RPBE run on delta′-Ti2N (I41/amd), (100) surface finished: RPBE adsorption energy of CO = -3.65 eV